## As vacancy near the interface of pseudomorphic Al0.25Ga0.75As on GaAs(001), interface 1, 0.7 Å into GaAs, 4×Ga coordination
TASK results
remark: one site in one model; shallow levels aren't counted; the defect moves or rebonds away from this site
stable defect charge at EF − EV = 0, with EV that of GaAs: 1 e
charge state with the lowest formation energy for EF at the CBM of GaAs: -3 e